At the N12 level, CaCuZn [Imma] shows a cell volume per atom of 18.5 Å³/atom. At the r²SCAN level, Ca3SiO5 [P-43m] shows a mass density of 3.099 g/cm^3, a mean distance to the closest neighbouring atom of 1.971 Å, a unit cell dimension a of 4.964 Å and a Si-site bond length averaged over the 4 nearest neighbours of 1.626 Å. In the lab, Ca3SiO5 (phase not stated) shows a density of 3.139 g/cm³ (298 K). At the r²SCAN level, IrRhCdAl [F-43m] shows a density of electronic states g(E) within roughly 0.2 eV on either side of the Fermi level of 0.289 states/eV per atom and an average Fermi velocity of 8.089 10⁵ m/s. According to r2SCAN+D3(BJ), HfZrGe2O8 [I-4m2] has a highest Γ-point phonon frequency of the simulation cell of 922.6 cm⁻¹ and a ZrGeO4–HfGeO4 mixing energy (I41/amd endmembers as reference) of 0.233 meV/atom.